Simulation summary

MoNbS<sub>3</sub>Se [Cm, No. 8] by r2SCAN+D3(BJ) => density of states within about 0.4 eV of the Fermi level 0.348 states/eV per atom, spin polarisation near the Fermi level 3.50 %, largest spin moment on one atom 0.314 μB
C<sub>6</sub>NNb<sub>2</sub>Ti<sub>5</sub> [P1, No. 1], neutral N<sub>C</sub> (site 4 of 6), 28 atoms/cell by r2SCAN+rVV10 => density of states within about 0.4 eV of the Fermi level 0.290 states/eV per atom
LaNiRhSn<sub>2</sub> [P4/nmm, No. 129], neutral v<sub>Rh</sub>, 30 atoms/cell by DFT (PBEsol) => density of states within about 0.4 eV of the Fermi level 0.601 states/eV per atom
Ca<sub>3</sub>LaTe<sub>8</sub>Y<sub>3</sub> [R-3m, No. 166] by optB88-vdW => density of states within about 0.4 eV of the Fermi level 0.331 states/eV per atom
I<sub>4</sub>Pd<sub>2</sub>SeTe [Pm, No. 6] by MS-B86bl => density of states within about 0.4 eV of the Fermi level 0.226 states/eV per atom
Ti2Ni2Sn [P42/mnm], neutral Sn vacancy, 40-atom cell by r2SCAN meta-GGA => density of states within about 0.4 eV of the Fermi level 0.641 states/eV per atom
CuPSr [P-6m2, No. 187], neutral He<sub>i</sub>, 24 atoms/cell by r2SCAN meta-GGA => density of states within about 0.4 eV of the Fermi level 0.174 states/eV per atom
B2 W<sub>0.5</sub>Mo<sub>0.5</sub>, neutral v<sub>W</sub>, 32 atoms/cell by r2SCAN meta-GGA => density of states within about 0.4 eV of the Fermi level 0.520 states/eV per atom